Calculated properties

| compound | space group | case | method | result |
|---|---|---|---|---|
| (001) CoSc2SiGe surface | C2/m | 8.3 Å film | GAM | density of states N(E) averaged over approximately EF ± 0.2 eV 0.765 states/eV per atom |
| LaTeSe2O | P4/nmm | - | BLYP | density of states N(E) averaged over approximately EF ± 0.2 eV 0.157 states/eV per atom |
| GaScMg | P-62m | - | SG4 | density of states N(E) averaged over approximately EF ± 0.2 eV 0.274 states/eV per atom |
| (100) Au2ThSi2 surface | I4/mmm | 8.6 Å film | DFT (r2SCAN) | density of states N(E) averaged over approximately EF ± 0.2 eV 0.461 states/eV per atom |
| (110) NbTi2C surface | C2/m | 10.3 Å film | HISS | density of states N(E) averaged over approximately EF ± 0.2 eV 0.591 states/eV per atom |
| ScV2Ga4 | I4/mmm | - | DFT (LDA) | density of states N(E) averaged over approximately EF ± 0.2 eV 0.523 states/eV per atom |
| Zr4Sb2AsP | P-3m1 | - | DFT (PBEsol) | density of states N(E) averaged over approximately EF ± 0.2 eV 0.248 states/eV per atom; shear modulus (VRH average) 67.83 GPa; VRH-averaged elastic modulus E 171.4 GPa; elastic constant C11 175.6 GPa; elastic constant C12 80.43 GPa; elastic constant C13 96.35 GPa |
| Zn3NiZr | P2_1/m | - | DFT (r2SCAN) | density of states N(E) averaged over approximately EF ± 0.2 eV 0.534 states/eV per atom |